Simulation summary

| Compound | Space group | Theory | Average distance from the Na site to its 4 nearest neighbors [Å] |
|---|---|---|---|
| Na2 P2 S3 Te3 | Cm | GGA-PBE | 3.124 |
| Bi1 Na1 O7 V2 | C2 | GGA-PBEsol | 2.411 |